crystal & case & theory & remark & thermodynamic charge transition level ε(+1/0) relative to the valence band maximum of monolayer WSe2 [eV] \\
\hline
O vacancy near the a-HfO2/monolayer-WSe2 interface & 4.6 Å into the amorphous HfO2 from interface 1, at a site bonded to 4 Hf & HISS & one site in one model; a metastable level in HSE06; the same calculation in HSE06 missed its lab check & 1.67 \\